With HSE06, we obtain for a near-interface Ge dangling bond backed by three Ge, GeO2 on Ge(001) (d_int = 0.8 Å (in Ge, from interface #1)) (remark: one site in one model; this method failed its lab check on Si and SiC) an optical (vertical) transition level ε_opt(0→-1) above the valence band edge of Ge of 0.45 eV, a Franck-Condon shift in the final state of the 0 → -1 charge transition of 0.40 eV and a mass-weighted displacement ΔQ between charge states 0 and -1 of 4.7 amu^½ Å.